V2Ru4GaSi (P4_2/mmc) by MS2 (remark: doubtful: it includes the strain energy of another functional's geometry) => energy of mixing from VRu2Ga and VRu2Si in the P42/mmc structure -9.598 meV/atom